Simulation summary

- silver copper fluoride (AgCuF3) (Pnma, #62), (0 0 1)-oriented surface, 11.0 Å thin film: AM05 (remark: doubtful) work function 6.3 eV
- hafnium cobalt silicide (HfCoSi3) (Cmmm, #65), (1 0 0)-oriented surface, 7.6 Å thin film: vdW-DF-cx work function 4.5 eV
- Pt3Se4Te2, neutral Se vacancy (site 1 of 4) in a sheet, simulation box of 27 atoms: vdW-DF2 (remark: doubtful) work function 5.0 eV
- La-Y-In compound La4YIn5 (P4/mmm, #123), (1 0 1)-oriented surface, 11.2 Å thin film: r2SCAN work function 3.2 eV